Calculated properties

BMe3 adsorbed on α-cristobalite SiO2(101) with 4.9 single silanols per nm², coverage 0.61 per nm², intact / r2SCAN+rVV10 / nearest nonbonded approach of adsorbate B to surface O: 2.52 Å / maximum change in B–C bond length upon adsorption: 0.012 Å
B2H6 adsorbed on hydroxylated α-Al2O3(0001) with 15.3 × 10¹⁴ bridging OH per cm², intact molecule, surface coverage 0.73 nm^-2 / r2SCAN+rVV10 / nearest nonbonded approach of adsorbate B to surface O: 2.83 Å / maximum change in B–H bond length upon adsorption: 0.019 Å